First-principles data

Within SCAN, ScAl2InO6 (Cm) is found to have a mixing energy relative to ScAl3O6 and ScIn3O6 in the Cm structure of 29.86 meV/atom.
A thin (11-20)-oriented layer of HfSe (thickness ≈ 9 Å) was studied in LDA+SOC, where its near-Fermi-level density of states (DOS, window half-width ≈ 0.2 eV) equals 0.653 states/eV per atom.